Simulation summary

SCC-DFTB+LJ (tight binding) run on C₁₈H₁₄O₂S₂ in P1̄, at 4 GPa (remark: doubtful) finished: conduction-band effective mass = 2.20 m_0
r²SCAN run on MnPd₃Ni₁₂ in P4/mmm finished: aggregate shear-wave velocity V_S = 3.068 km/s, Debye temperature from elastic constants = 450.7 K
PET-MAD-S 1.6 (machine-learned potential) run on AuGeSb in P213 finished: formation enthalpy = 0.00 eV/atom
HSE run on Ti₆NbAl₅ in P2/m, at 16 GPa finished: calculated E_gap = 0.00 eV
r²SCAN run on Ir₇In in Fm3̄m finished: longitudinal sound speed in the polycrystalline material = 5.241 km/s, aggregate shear-wave velocity V_S = 2.934 km/s, Debye temperature from elastic constants = 395.8 K
GGA-PBEsol run on VWO₄ in Pmn2₁ finished: cell volume per atom = 11.2 Å3/atom
mBEEF run on YF₃ in P6₃/mmc, on the lattice of PuF3 finished: calculated min. direct gap = 7.880 eV
HSE06+D3(BJ) run on C₅H₅F₃GaN in P2₁/c finished: calculated min. direct gap = 4.788 eV, G_VRH = 4.04 GPa, E_Hill = 10.92 GPa, Voigt-Reuss-Hill Poisson ratio ν_VRH = 0.351
LDA run on SrTiO₃ in P4mm (remark: doubtful) finished: formation enthalpy = -3.68 eV/atom [experimental value: SrTiO3 (cubic, Pm-3m): formation enthalpy = -1684 kJ/mol]
rSCAN run on NiCuAl₃ in Imm2 finished: electronic DOS in a window of about ±0.2 eV centered on the Fermi energy = 0.267 states/eV per atom
PBEsol+DMFT run on MgZrCoIn in F4̄3m finished: maximum long-time d-shell magnetic moment in the paramagnetic phase = 0.051 μ_B, maximum short-time (τ = 0) d-shell moment = 1.338 μ_B
PBEsol+D3(BJ) run on BiOF in P3m1 finished: hole conductivity effective mass (directional harmonic mean) = 1.496 m_0
PET-OMat-S (machine-learned potential) run on Ti₃MnPd₄ in P4/mmm, -1.6% biaxial strain in the (001) plane finished: cell volume per atom = 14.9 Å3/atom
GGA-PBEsol run on SrCrF6 in Fm-3m finished: formation enthalpy = -3.04 eV/atom
r2SCAN+D3(BJ) run on TeAsI in P2₁/m finished: hole conductivity effective mass (directional harmonic mean) = 0.650 m_0, G_VRH = 10.61 GPa, E_Hill = 27.13 GPa, ΔE (vs. P3m1 phase) = -1.19 meV atom⁻¹, Voigt-Reuss-Hill Poisson ratio ν_VRH = 0.278
LDA run on MoPdSi in Pnma finished: electronic DOS in a window of about ±0.4 eV centered on the Fermi energy = 0.738 states/eV per atom